formula; space group; system; theory; remark; low-frequency dielectric constant; lab value
ordered AlP0.5Sb0.5; Pmc2_1, no. 26; under uniaxial strain of +2.4% in the [001] direction; r2SCAN+D3(BJ)-ATM; doubtful; 11; -
GeMgRb2Te4; I-42m, no. 121; (100) biaxial strain, ε∥ = +1.6%, ε⊥ = 0; r²SCAN; doubtful; 9; -
ferroelectric LiTaO3; R3c; +0.8% biaxial strain in the (10-10) plane; PBEsol; -; 41; unstrained LiTaO3 (R3c): static permittivity 41
CsFH; C2/m, no. 12; P = 4.5 GPa; PBEsol; -; 6; -
KLaIn2Br6; R3; on the lattice of KYIn2Br6; r²SCAN; -; 12; -
CaH4KRb; I4mm, no. 107; shear strain of +5.4% between the [001] and [100] directions; PBEsol; -; 13; -
RbZn2BO3Cl2; R32; at 3 GPa; PBEsol; -; 5; -
AsScSe3; P2_1/m, no. 11; -; PBEsol; doubtful: differences from other cells or methods may come from unequal k-meshes, smearings or other settings; 54; -
BrCl5CsLiTe; P1, no. 1; -; r²SCAN; -; 9; -
Br6Cs2InSc; R-3, no. 148; -; r²SCAN; -; 13; -
Ag2B2SSeTe2; C2, no. 5; -; PBEsol; doubtful; 13; -
BN4PSi; R3, no. 146; biaxially strained by +1.5% in the (10-10) plane; r²SCAN; -; 6; -
MgSSeTeZn2; Cm, no. 8; -; PBEsol; doubtful; 10; -
Ba2InO3Br; P4/nmm; +2% biaxial strain in the (001) plane, other dimensions held; r2SCAN+D3(BJ); -; 26; -
cubic perovskite rubidium magnesium chloride; -; biaxially strained by +0.5% in the (110) plane; PBEsol; -; 10; -
C3Ge2Ti; P6_3mc, no. 186; -; PBEsol; -; 17; -